DFT results

formula  symmetry  case  functional  remark  energy of formation [eV per atom]
CaPbHf2O6  P4/mmm  -  DFT-PBEsol  -  -3.0
Cd3Se2Te  P3m1  P3m1 order with 33% unlike pairs  WC  doubtful: it includes the strain energy of another functional's geometry  -0.5
Ge2PdW  P21  -  revPBE  doubtful: it includes the strain energy of another functional's geometry  -0.1
Cd3MgO6Zn2  P3m1  -  WC  -  -1.5
Sc3Ga3WO12  R3  -  DFT-PBE  doubtful: it includes the strain energy of another functional's geometry  -2.5
Ba3H7Re  P63/mmc  -  PET-OMat-S (machine-learned potential)  -  -0.4
AgCuCoSn  F-43m  -  DFT-PBEsol  -  0.2
AuBa2Cl8Ga  P4mm  -  PBE+D3(BJ)  -  -1.6
cubic perovskite AgF3Mg  -  -  SevenNet-l3i5 (machine-learned potential)  -  -2.5
ordered WNbS0.5Se3.5  P3m1  -  r2SCAN+D3(BJ)  -  -0.8
ordered Ge0.25Sn0.75O  -  nanosheet  SCAN  doubtful: it includes the strain energy of another functional's geometry  -1.2
La3YC  Pm-3m  -  PET-MAD-S 1.6 (machine-learned potential)  -  0.0